| formula | symmetry | system | functional | remark | result |
|---|---|---|---|---|---|
| HfPtSi | P21/m | - | GGA-PBEsol | - | lowest ω_opt(Γ) (< 0 if imaginary) 55.98 cm^-1 |
| SnO2 | P1 | N substituting for O (site 6 of 8), 12.5% N | GGA-PBEsol | - | total magnetization of the cell 1 Bohr magnetons; maximum spin magnetic moment on a single atom 0.611 Bohr magnetons |
| Al4TiO8 | C2/m | - | HSE06 | - | calculated largest spacing between adjacent energy levels near the Fermi level 4.260 eV; calculated occupied-unoccupied gap 4.260 eV |
| Zn3Co2Hf3 | P31m, #157 | nickel substitutional on cobalt (NiCo), 1 in every 6 substituted | r²SCAN | - | substitution energy E_sub -0.39 eV |
| Ga7InTe2Se6 | P3m1, #156 | neutral indium self-interstitial (In_i), pure-element reservoirs, 48-atom supercell | r²SCAN+D3(BJ) | - | ΔEf 1.68 eV |
| La4SnAsS2 | P2/m | - | r²SCAN | - | electronic density of states near the Fermi level (within about 0.4 eV) 0.329 states/eV per atom |
| Co6SiGe2 | P-62m | Zn substituting for Ge, 1 in 6 | HSE06 | doubtful: it includes the strain energy of another functional's geometry | substitution energy E_sub -1.18 eV |
| Al2CuCo2 | I4/mmm, #139 | neutral cobalt antisite on the aluminum site (CoAl), pure-element reservoirs, 25-atom supercell | PET-OMat-S (machine-learned potential) | - | ΔEf 0.85 eV |
| Ga2Ir4ScMg | P4/mmm, #123 | - | TM | - | electronic density of states near the Fermi level (within about 0.4 eV) 0.192 states/eV per atom |
| CuAl2-type NiTa2 | - | aluminum substitutional on nickel (AlNi), 1 in every 8 substituted | HSE06 | - | electronic density of states near the Fermi level (within about 0.4 eV) 0.668 states/eV per atom |
| HfGeSi2O8 | Cmm2, #35 | sulfur substitutional on oxygen (SO) (next to 1 Ge, 1 Hf and 1 Si), 1 in every 16 substituted | SevenNet-l3i5+D3(BJ) (machine-learned potential) | - | substitution energy E_sub 4.52 eV |
| RbGaBiH | P3m1 | neutral H vacancy, 36-atom cell, from the pure elements | LDA | doubtful: it includes the strain energy of another functional's geometry | ΔEf 0.79 eV |
| Ba2MgS2I2 | I4/mmm | - | r²SCAN | - | heat of formation -2.15 eV atom⁻¹ |
| Sn2FeBa3O9 | P-3m1, #164 | neutral oxygen self-interstitial (O_i), supercell of 30 atoms | vdW-DF-cx | - | electronic density of states near the Fermi level (within about 0.4 eV) 0.099 states/eV per atom; spin polarization near EF 2.55 %; total magnetization of the cell 7.998 Bohr magnetons; maximum spin magnetic moment on a single atom 3.156 Bohr magnetons |
| Zn5SeTe4 | Cm | (010) surface, 6.4 Å film | BEEF-vdW | doubtful: it includes the strain energy of another functional's geometry | surface energy σ 0.30 J/m2 |
| Al3Fe2Si | Fd-3m, #227 | germanium substitutional on silicon (GeSi), 1 in every 4 substituted | r²SCAN+rVV10 | - | substitution energy E_sub 1.04 eV |
| Cr2B | Fddd | (010) surface, 3.6 Å film | r²SCAN | - | electronic density of states near the Fermi level (within about 0.2 eV) 0.867 states/eV per atom |
| InBa2Te4 | P21/m, #11 | - | GGA-PBEsol | doubtful | electronic density of states near the Fermi level (within about 0.4 eV) 0.025 states/eV per atom |
| SnMg4S3Te2 | Cm, #8 | - | GGA-PBEsol | - | 50th-percentile optical transition energy 4.022 eV |
| ZnPt5Rh4 | P4/mmm, #123 | - | HSE06 | doubtful: it includes the strain energy of another functional's geometry | heat of formation -0.15 eV atom⁻¹ |
| NiRuGeSi(001) | P21, #4 | 4.6 Å thick film | GGA-PBEsol | - | surface energy σ 1.94 J/m2 |
| Zr2Pd2Cu2GaIn | P-4m2 | - | GGA-PBEsol | - | electronic density of states near the Fermi level (within about 0.4 eV) 0.431 states/eV per atom |
| Hf2GeSb | P63/mmc, #194 | neutral germanium vacancy (VGe), pure-element reservoirs, 32-atom supercell | HSE06 | doubtful: it includes the strain energy of another functional's geometry | ΔEf 3.63 eV |
| Mo2SSe2Te | - | neutral selenium vacancy (VSe) (site 1 of 2) in a sheet, supercell of 36 atoms | HISS | doubtful | IP 5.13 eV |
| InMnCsCl6(11-20) | P312, #149 | 9.8 Å thick film | r²SCAN+rVV10 | - | calculated Eg 2.67 eV |
| ordered CdS0.8Se0.2(11-20) | R-3m, #166 | 7.7 Å thick film | vdW-DF | - | electron affinity 4.84 eV |
| RhKCs2F6 | Fm-3m, #225 | neutral cesium antisite on the potassium site (CsK), pure-element reservoirs, 40-atom supercell | r²SCAN | - | ΔEf 1.11 eV |
| Pt2TaSSe5 | Cm, #8 | neutral tantalum vacancy (VTa), supercell of 36 atoms | LDA | - | electronic density of states near the Fermi level (within about 0.4 eV) 0.251 states/eV per atom |
| Pd4PtMg(100) | Cmmm, #65 | 5.9 Å thick film | r²SCAN | - | work function Φ 4.79 eV |
| Al4Ni3Co | Pmmm, #47 | cadmium substitutional on aluminum (CdAl) (next to 4 Co and 4 Ni), 1 in every 16 substituted | GGA-PBEsol | - | electronic density of states near the Fermi level (within about 0.4 eV) 0.529 states/eV per atom |
| silica | I-42d, #122 | iron substitutional on silicon (FeSi), Fe doping level: 25% | optPBE-vdW | - | total magnetization of the cell 4 Bohr magnetons |
| Al2Zn2MgBa | P-3m1, #164 | indium substitutional on zinc (InZn), 1 in every 8 substituted | BEEF-vdW | - | substitution energy E_sub 0.21 eV |